Calculated properties

When La5Bi4I (P-3m1, trigonal) is calculated with the learned potential PET-MAD, at its own relaxed structure and not DFT's, the volume in a learned potential, at its own relaxed structure is 38.18 Å³ per atom, the formation energy in a learned potential, at its own relaxed structures is -1.265 eV per atom and the energy above rivals in a learned potential, at its own relaxed structures is 81 meV per atom.
When Lu2InF7 (Cmmm, orthorhombic) is calculated with HSE06, the calculated band gap is 5.2 eV.
When ordered TiTa0.5Nb1.5 (P4/mmm, tetragonal) (no spin) is calculated with GGA-PBE, the shear modulus is 21 GPa and the Young's modulus is 59 GPa.
When VSiN2 (R-3m, rhombohedral) is calculated with r²SCAN, the density is 5.26 g/cm³, the energy above competing phases is 367 meV/atom and the cohesive energy is 5.63 eV/atom.
When Mg3BeB5 (P-62m, hexagonal) is calculated with GGA-PBE, the bulk modulus is 126 GPa.
We ran r²SCAN on Li2ZnO2 (P-3m1, trigonal) and found that its bulk modulus is 123 GPa.
We ran r2SCAN+rVV10 on Tl2SBr6 (Fm-3m, cubic) and found that its density is 5.84 g/cm³, its energy above competing phases is 68 meV/atom and its cohesive energy is 2.30 eV/atom.
We ran HSE06 on Pd2SI2 (I41/amd, tetragonal) and found that its calculated band gap is 1.5 eV.